Computed values

Li5Cu3Co2O10 [#12], species: O2, start: crystal
functional: r2SCAN+U
remark: the crystal is unstable
O2 release energy: 1.46 eV per molecule